{"compound": "HfZrO4", "space_group": "No. 4", "system": "point defect Ag_{Hf}, alloy with an ordered atomic arrangement", "method": "hybrid DFT (HSE06)", "remark": "less sure for a partly filled d or f shell; the host's gap may be too narrow", "trap level Et − Ev (+/0) [eV]": 0.60, "trap depth Ec − Et (+/0) [eV]": 5.13, "trap level Et − Ev (0/-) [eV]": 1.10, "trap depth Ec − Et (0/-) [eV]": 4.63, "trap level Et − Ev (-/2-) [eV]": 1.77, "trap depth Ec − Et (-/2-) [eV]": 3.97}
{"compound": "am-In2O3", "system": "O atom (bonded to 4 In; 3.28 Å from the defect) at interstitial H (charge +1; as a hydroxyl; nearest metals In at 2.4 Å, In at 2.6 Å, In at 2.7 Å, In at 2.9 Å and In at 3.0 Å)", "method": "DFT (r2SCAN)", "remark": "such values missed their lab check; a learned potential made the glass", "¹⁷O quadrupole coupling C_Q (eQV_zz/h) [MHz]": 3.24, "asymmetry parameter of the nuclear quadrupole interaction": 0.72}
{"compound": "GeSe2 in non-crystalline form", "system": "reaction Se-Se + HBr → Se-Br + H-Se of one molecule with one Se-Se bond, at one typical 2.34 Å bond, attacked Se bonded to 1 Se and 1 Ge, leaving Se bonded to 1 Se and 1 Ge at 102° to the bond", "method": "r2SCAN+rVV10", "remark": "this method missed its lab check on reaction energies; a learned potential made the glass; the attacked bond doesn't fully break", "reaction energy relative to the gas-phase molecule and the pristine glass (negative = exothermic) [eV]": 0.34}
{"compound": "nitrogen substituting for oxygen together with added hydrogen near the amorphous SiO2/amorphous InGaZnO4 interface", "system": "a-InGaZnO4 side of interface 2, d = 1.1 Å", "method": "HISS", "remark": "one site in one model; includes a wider rearrangement of the stack; the passivant doesn't stay bonded at the defect; an unsure charge correction; not checked against measurements", "binding energy with respect to atomic H (positive = exothermic binding), q = +2 → +2 [eV]": 3.15}
{"compound": "gaseous NiMe2(tmeda)⁺", "system": "cation of: dimethyl(tetramethylethylenediamine)nickel", "method": "ωB97M-V//ωB97X-D3(BJ)", "GS spin multiplicity": 2}
{"compound": "amorphous Sc2O3 with one added Ir atom", "system": "charge state +2, averaged over the lowest-energy site in each cell", "method": "DFT (r2SCAN)", "remark": "this method missed its lab check; a learned potential made the glass", "shortest Ir–X distance (X = any atom) [Å]": 1.96}
{"compound": "gaseous HfF4(PMe3)", "system": "name: tetrafluoro(trimethylphosphine)hafnium", "method": "binary-encounter-Bethe (BEB) theory on G0W0 levels//ωB97X-D3(BJ)", "remark": "not checked against measurements", "100 eV total electron ionisation (EI) cross-section [Å²]": 20.5, "200 eV total electron ionisation (EI) cross-section [Å²]": 17.3, "500 eV total electron ionisation (EI) cross-section [Å²]": 10.7, "1000 eV total electron ionisation (EI) cross-section [Å²]": 6.62}
{"compound": "clean (100) surface of NiO", "system": "etch step COF2(g) → COF (on 1 Ni and 1 O) + F (on 2 Ni), with the surface's Ni-O parted (COF2 breaking its C-F bond), 1.38 nm² surface cell", "method": "ωB97M-V//r2SCAN+rVV10", "remark": "not checked against measurements; a higher saddle may lie on the way; a lower path may exist; no Hubbard U; the path starts from an adduct; the saddle covers only a later part of the step; the saddle covers only part of the step; the saddle may be that of another motion", "reaction barrier with respect to the adsorbed reactant [eV]": 0.75, "ETS relative to the separated reactants [eV]": -0.31, "barrier height for the reverse reaction [eV]": 0.01}
{"compound": "tetragonal GeO2", "system": "point defect W_{Ge}, spin magnetic moments of 0 and 1 μB in charge states +2 and +1, respectively", "method": "HISS", "remark": "such values missed their lab check", "ΔE_rel at q = +2, initial geometry q = +1 [eV]": 0.95, "Huang–Rhys S of the final charge state +2 after a vertical transition at the geometry of charge state +1": 14, "effective harmonic phonon energy of the q = +2 potential energy curve in the +2/+1 configuration coordinate diagram [meV]": 59, "ΔE_rel at q = +1, initial geometry q = +2 [eV]": 0.98, "Huang–Rhys S of the final charge state +1 after a vertical transition at the geometry of charge state +2": 15, "effective harmonic phonon energy of the q = +1 potential energy curve in the +2/+1 configuration coordinate diagram [meV]": 59}
{"compound": "β-Si3N4(0001) with 6.0 NH2 and 6.0 NH per nm²", "system": "band of the C-C stretch of CH bonded to two C and Ru (the lower in wavenumber of 2 such; one mode per cell) at the reacting site after the step N-H* + RuCp2 → N-Ru(C5H5)* + CpH, 1.5 nm² cell", "method": "r2SCAN+rVV10", "remark": "the product may have lower forms", "avg. bond length (stretching bonds) [Å]": 1.433, "axial component of the bond's Cartesian interatomic force constant [eV/Å²]": 27.7, "proportion of the band due to the named motion [%]": 76}
{"compound": "tetragonal SrTiO3", "space_group": "I4/mcm", "system": "Al on Ti's site next to a vacancy of O, charge +1, on the O site with 2 Ti at 1.96 Å and 4 Sr at 2.76 Å, atom: Ti with 5 O at 1.78 to 1.93 Å, 2.1 Å from the defect", "method": "DFT (r2SCAN)", "ground-state Bader charge of Ti [e]": 2.20, "shift in the QTAIM atomic charge of Ti from its value in the defect-free crystal [e]": -0.09}
{"compound": "beta-Ga2O3", "system": "S_{O}-V_{O} pair, on O bonded to 3 Ga at 1.91 Å on average and O bonded to 3 Ga at 1.91 Å on average, magnetization 1 μB per cell at charge +1 and 0 μB per cell at charge 0, not the lowest-energy form at charge 0", "method": "DD-r2SCAN", "remark": "one charge is never the lowest (negative U)", "configuration-coordinate difference ΔQ between the q = +1 and q = 0 equilibrium geometries [amu^½ Å]": 5.87, "maximum ionic displacement between the +1 and 0 charge states [Å]": 0.61}
{"compound": "gaseous SnF(NH2)", "system": "name: amidofluorotin", "method": "binary-encounter-Bethe (BEB) theory on G0W0 levels//ωB97X-D3(BJ)", "remark": "this method missed its lab check", "total electron-impact ionization cross section at the peak [Å²]": 7.91}
{"compound": "MgZnSe2", "space_group": "No. 115", "system": "point defect H_{Se}, alloy with an ordered atomic arrangement", "method": "DD-RSH-CAM", "remark": "this method missed its lab check", "trap level Et − Ev (+/-) [eV]": 2.97, "trap depth Ec − Et (+/-) [eV]": 0.79}
{"compound": "a-In–Ga–Zn–O with cation ratio In:Ga:Zn = 2:1:3", "system": "O atom (bonded to 2 In and 2 Zn; 3.59 Å from the defect) at interstitial H (charge +1; as a hydroxyl; nearest metals Zn at 2.4 Å, Ga at 2.4 Å, In at 2.4 Å, Zn at 2.6 Å and In at 2.7 Å)", "method": "DFT (r2SCAN)", "remark": "such values missed their lab check; a learned potential made the glass; includes a lasting rearrangement of the glass", "¹⁷O quadrupole coupling C_Q (eQV_zz/h) [MHz]": 6.17, "asymmetry parameter of the nuclear quadrupole interaction": 0.29}
{"compound": "amorphous SiO2 with an OH coverage of 4.1 nm⁻²", "system": "etch step (*O)3Si(OH) + HF(g) + H2O(g) → (*O)2SiF(OH) + *OH + H2O(g) (HF breaking the Si-O back bond, with H2O as the proton's relay), starting geometry around one Si atom: Si-O bonds of 1.60, 1.63, 1.64 and 1.64 Å, in a cell of 1.45 nm²", "method": "RPBE//r2SCAN+rVV10", "remark": "not checked against measurements; one patch of a glass that a learned potential made; one site of one small amorphous model; the surface is metastable, as it has a lower form", "coadsorption energy of the two molecules before reaction (negative = bound) [eV]": -0.78, "reaction energy from the separated reactants to the separated products [eV]": 0.35, "most favorable ΔEr among the sites examined, with reactants and products both at infinite separation [eV]": -1.27, "reaction energy from the separated reactants to the adsorbed products, before desorption [eV]": -0.03}
{"compound": "intact Al–O bond near the interface of non-crystalline Al2O3 on a monolayer of WSe2", "system": "1.8 Å into the amorphous Al2O3 from interface 1, total charge 0, reaction: among the atoms of Al-O + H2, a step that breaks Al-O and H-H and forms Al-H, Al-O and O-H", "method": "HSE06+D3(BJ)", "remark": "one path at one site in one model; a more direct path may be much lower; an end point may not be fully relaxed; not checked against measurements", "forward barrier height [eV]": 1.31}
{"compound": "SiHCl3 adsorbed on Si-terminated CoSi2(111) with 16.1 × 10¹⁴ atoms/cm² of predeposited Si", "system": "surface cell area 1.12 nm²", "method": "RPBE//rev-vdW-DF2", "remark": "the same calculation in rev-vdW-DF2 missed its lab check on clean surfaces", "adsorbate binding energy (negative = attractive) [eV]": 0.21, "change in adsorbate binding energy from the clean surface (positive = weakened, negative = strengthened) [eV]": -0.01}
{"compound": "an antiparallel bilayer of MoGe2N4 in AbBcBbA CbBaBbC stacking", "system": "sites lettered from the bottom, anions in capitals", "method": "rev-vdW-DF2 with spin-orbit coupling", "remark": "not checked against measurements", "valence band edge relative to the vacuum level above the top surface (at 0.10 of the distance from Γ to M) [eV]": -5.684, "layer-projected weight of the valence band maximum (VBM) on layer 1 from the bottom [%]": 50, "layer-projected weight of the valence band maximum (VBM) on layer 2 from the bottom [%]": 50, "conduction band minimum at K relative to the top vacuum level [eV]": -4.752, "proportion of the conduction-band-edge state localised in layer 1 from the bottom [%]": 50, "proportion of the conduction-band-edge state localised in layer 2 from the bottom [%]": 50}
{"compound": "ZrO2(001) (monoclinic phase, bare surface)", "system": "etch step CHF3(g) → CF2 (near the surface, with no covalent bond to it) + F (on 2 Zr) + H (on 1 O) (CHF3 breaking its C-F bond), 1.07 nm² surface cell", "method": "transition-state theory on HSE06-D3(BJ)//r2SCAN+rVV10", "remark": "not checked against measurements; other bonds change too; the surface is metastable, as it has a lower form", "lg(r/s⁻¹) per free surface site at 25 °C, starting from the gas at a pressure of 1 Torr": -3.1, "lg(r/s⁻¹) per free surface site at 250 °C, starting from the gas at a pressure of 1 Torr": -1.1, "lg(r/s⁻¹) per free surface site at 600 °C, starting from the gas at a pressure of 1 Torr": 0.3, "log10 of the surface reaction rate constant in s⁻¹ at 25 °C, from the adsorbed state": 0.4, "log10 of the surface reaction rate constant in s⁻¹ at 250 °C, from the adsorbed state": 5.6, "log10 of the surface reaction rate constant in s⁻¹ at 600 °C, from the adsorbed state": 8.4}
{"compound": "pseudomorphic Al0.25Ga0.75N/GaN(0001)", "system": "Al atom (bonded to 3 N at 1.88 to 1.90 Å; 1.9 Å from the defect's centre; 3.6 Å into the Al0.25Ga0.75N from the interface at the N face (000-1) of GaN) at an N vacancy (charge 0; spin moment 1 μB; 4.1 Å into the Al0.25Ga0.75N from the interface at the N face (000-1) of GaN) in a stack", "method": "HSE06 ΔSCF", "remark": "atoms' shifts narrowly missed their lab check; one small model of the interface; the alloy is an ordered stand-in; the mean of any spin-split line; includes a move of the unpaired electrons, which photoemission may not show; the frozen core made Al's shifts 12% off in test molecules", "Al 2p binding energy minus its average over interior sites of the Al0.25Ga0.75N without the defect [eV]": 0.00}
{"compound": "the reaction CH2C(CH2)N* → CH2CN* + CH2* on Al-terminated NiAl(100)", "method": "rev-vdW-DF2", "TS bond distance of the cleaving C–C bond [Å]": 2.32, "magnitude of the TS imaginary frequency with the slab atoms held fixed [cm^-1]": 346, "net Bader charge on the adsorbate in the activated complex [e]": -2.54, "zero-point energy correction to the forward activation energy [eV]": -0.15}
{"compound": "aqueous-phase [VF3(OH)(H2O)2]−", "system": "triplet state, octahedral geometry", "method": "B3LYP-D4/C-PCM with 12 explicit outer waters", "⟨d(V–F)⟩ [Å]": 1.952, "⟨r(V–OOH)⟩ [Å]": 1.912, "average V–Ow bond distance [Å]": 2.135, "number of hydrogen bonds donated to outer-sphere water molecules": 4, "count of accepted hydrogen bonds from outer-sphere water": 8}
{"compound": "elementary step CH3CH(CH3)OH* → CH3CH(CH3)O* + H* on F-covered Rh(111) with 9.9 preadsorbed F atoms per nm²", "system": "surface cell area 1.01 nm²", "method": "harmonic transition-state theory on r2SCAN+rVV10//rev-vdW-DF2", "remark": "the same calculation in rev-vdW-DF2 missed its lab check on clean surfaces' barriers; any barrier to entering the layer is left out; the slab's lower magnetic state isn't used; may be too fast, as any rise to the separated fragments isn't counted", "log10(reaction probability per collision from the gas) at 300 °C, site blocking by the layer ignored": -3.1}
{"compound": "a-In–Ga–Zn–O with cation ratio In:Ga:Zn = 2:1:1", "system": "O atom (neighbours In at 2.02 Å (which has 5 O), In at 2.06 Å (6 O), In at 2.12 Å (6 O)), pristine structure from quench run 6, 1 eV line broadening, absolute energy scale set by the measured peak of ZnO", "method": "r2SCAN with a full core hole", "remark": "not checked against measurements; a learned potential made the glass", "X-ray absorption cross-section σ at O K-edge peak 1 of 3 [Mb]": 0.90, "oxygen K-edge photoabsorption cross section at peak 2 of 3 [Mb]": 0.90, "oxygen K-edge X-ray absorption cross section at peak 3 of 3 [Mb]": 0.45}
{"compound": "the reaction Ru(acac)2(CO)2* → Ru(acac)(CO)2* + acac* on Ru(10-15) precovered with 5.9 O per nm²", "system": "1.69 nm² cell, acac: acetylacetonate", "method": "harmonic transition-state theory on rev-vdW-DF2", "remark": "this method missed its lab check on clean surfaces' barriers; the layer rearranges into a higher form than its reference, and a lower one may exist; the search may have missed a lower arrangement of the layer; DFT didn't follow the whole path; may be too fast, as any rise to the separated fragments isn't counted", "log10 kf(200 °C) in s⁻¹": 1.7, "log10 kf(300 °C) in s⁻¹": 3.8, "log10 kf(400 °C) in s⁻¹": 5.3, "log10(reaction probability per collision from the gas) at 300 °C, site blocking by the layer ignored": -0.9}
{"compound": "one C atom on free-standing graphene with a divacancy", "method": "r2SCAN+rVV10", "remark": "not checked against measurements; roughly relaxed, and needn't be a minimum or a saddle", "E_rel at the neck of the widest channel, free-atom reference [eV]": -6.44}
{"compound": "HfO2", "space_group": "Pca21", "system": "La on Hf's site next to Si on Hf's site, in its lowest form at each charge", "method": "DFT (r2SCAN)", "remark": "not checked against measurements", "charge-state -1 relaxation volume, Fermi level pinned to the valence band edge [Å3]": 16.4, "charge-state -1 relaxation volume, Fermi level pinned to the conduction band edge [Å3]": 14.6, "slope of defect formation energy vs. (001) biaxial tensile strain, charge state -1, Fermi level at VBM [meV/%]": -346, "dE^f/dε under [100] uniaxial tension, charge state -1, EF = EV [meV/%]": -128}
{"compound": "amorphous Ga-Zn-O with Ga:Zn = 2:1", "system": "O atom (bonded to 2 Ga and 1 Zn at 1.82 to 2.04 Å), undefected host, quenched structure no. 6", "method": "HSE06 on r2SCAN geometries", "remark": "such values missed their lab check; a learned potential made the glass", "¹⁷O quadrupole coupling C_Q (eQV_zz/h) [MHz]": 5.27}
{"compound": "amorphous In-Zn oxide (In:Zn = 2:1)", "system": "O atom (bonded to 3 In and 1 Zn at 1.91 to 2.46 Å), defect-free, quenched sample 6", "method": "DFT (r2SCAN)", "remark": "such values missed their lab check; a learned potential made the glass", "¹⁷O quadrupole coupling C_Q (eQV_zz/h) [MHz]": 3.39, "asymmetry parameter of the nuclear quadrupole interaction": 0.41}
{"compound": "HfSiO4", "space_group": "No. 141", "system": "point defect Co_{i}", "method": "DD-RSH-CAM", "remark": "a lower state may be missing; this method missed its lab check on levels", "ZPL energy for hole capture by the +1 charge state [eV]": 5.27, "lattice relaxation energy for hole capture by the +1 charge state [eV]": 1.19, "mean energy of the phonons coupled to hole capture by a centre of charge +1 [meV]": 73, "lower-bound Huang-Rhys factor for capture of a hole by the defect with charge +1": 16.3, "classical barrier for nonradiative hole capture in charge state +1 [eV]": 3.51, "vertical emission energy for radiative hole capture by the +1 state [eV]": 4.08}
{"compound": "fluorinated α-Al2O3(0001), with 10.2 F per nm²", "system": "top Al atom (originally bonded to 3 F and 3 O) carrying 3 OiPr (the surface has 3 F fewer), in a rebuilt form of the surface, 1.37 nm² cell", "method": "r2SCAN+rVV10", "remark": "the surface has many rebuilt forms, and lower ones may exist", "Al Bader charge [e]": 2.60, "combined Bader charge of the ligands [e]": -2.52, "displacement of the Al atom toward the vacuum [Å]": 0.13, "shortest bond distance from the Al atom to the surface [Å]": 1.95, "number of bonds still linking the Al atom to the surface": 3}